First-principles data

TlTi2C MAX phase, boron on the carbon site (B_C), 1/8 substitution by SG4 -> energy of substitution 1.2 eV
Al6PAs3Sb2 (Pm, monoclinic), neutral vacancy on the arsenic sublattice (V_As) (site 2 of 3), 24-atom supercell by r2SCANh (remark: doubtful: a missing or small moment may come from starting with too little spin, or none) -> calculated E_LUMO − E_HOMO 0.000 eV, total spin magnetic moment of the cell 0.000 μB, highest spin moment of any atom 0.000 μB
NiSe (P-3m1, trigonal), atomically thin sheet, 2-layer slab by HSE06 -> calculated bandgap 0.0 eV
Ga2Cu2Ag (P4/mbm, tetragonal), zinc on the copper site (Zn_Cu), 1/12 substitution by BEEF-vdW (remark: doubtful: it includes the strain energy of another functional's geometry) -> energy of substitution 0.4 eV